Calculated properties

Neutral V_Te in HfSnS2Te2 in P-3m1 (vs. pure elements, 24 atoms/cell) was studied in vdW-DF2, where its formation energy equals 2.74 eV.

Within HSE06, the (010) facet of BaPdCl4 in Pbcn (6.2 Å thick film) is found to have an ionization energy of 7.01 eV.

A 2D form of VSb3Se8 in R-3m (thickness of 2 layers) was studied in rVV10, where its cleavage energy equals 0.40 J/m2.

Y2Si3Ge3 in C2/m was studied in HSE06, where its volume equals 19.6 Å³/atom.